DFT results

At the DFT-PBEsol level, cubic Ga4ZnCdO8 (F-43m) shows a mean electron mass of 0.21 m_e. According to DFT (r2SCAN), cubic perovskite calcium hafnate (at 1.5 GPa) has a mean electron mass of 0.51 m_e. According to PBE+D3(BJ), orthorhombic HgCd3S2Se2 (Pmm2) (-1.5% biaxial strain in the (100) plane) has a mean electron mass of 0.05 m_e. At the PBE+D4 level, monoclinic AlGaLi2O4 (Pc) shows a mean electron mass of 0.45 m_e.